Within HSE06 on r2SCAN geometries, a Zn atom (neighbours O at 1.91, 1.95 and 1.98 Å; nearest metal In at 2.95 Å; 2.08 Å from the defect) at an O vacancy (charge +1; the missing O was bonded to 1 Ga and 3 Zn; nearest metals Ga at 1.8 Å, Zn at 2.1 Å, Zn at 2.9 Å, Zn at 3.1 Å and Ga at 3.3 Å) in a-InGaZnO4 cooled at a rate of 3 × 10¹² K/s (remark: a learned potential made the glass; it may ionize in a larger cell; this form is never the stable one in HSE06) is found to have a spin-up minus spin-down s-electron count in the atomic PAW sphere of 0.010 electrons, a p-projected spin density integrated over the atomic PAW sphere of 0.011 electrons and a d-orbital spin population in the atom's PAW sphere of 0.007 electrons.